Simulation summary

* single Ru adatom at a B step (with a triangular microfacet) of Ru(0001), with Ni in every third edge site: transition-state theory on PBEsol (remark: the same calculation in r2SCAN+rVV10 missed its lab check on barriers; a lower route may have been missed; functionals disagree on its spin; the added element's arrangement is assumed) terrace hopping rate per path at 25 °C 2.6 s⁻¹, terrace hopping rate per path at 100 °C 700 s⁻¹, terrace hopping rate per path at 250 °C 420000 s⁻¹, terrace hopping rate per path at 400 °C 1.5e+07 s⁻¹